polar orthorhombic (space group No. 29) ZrO2 co-substituted with Al (6.25% of cation sites) and Y (6.25% of cation sites) plus compensating O-site vacancies (3.12% of O sites), no applied stress, one SQS realization with cell contents Zr28Al2Y2O62 by DFT (r2SCAN) (remark: not checked against measurements; a more distorted form of the stress-free polar phase is lower) -> Hill bulk modulus 181 GPa, Hill shear modulus 82 GPa
gas-phase dissociative ionization e⁻ + Rh(Me-amd)(CO)2 → Rh(CO)2⁺ + Me-amd + 2 e⁻, Me-amd: N,N'-dimethylacetamidinato by PBE0-D3(BJ)//ωB97X-D3(BJ) (remark: not checked against measurements; a ground state's spin is unsure) -> thermochemical threshold energy at 0 K 11.59 eV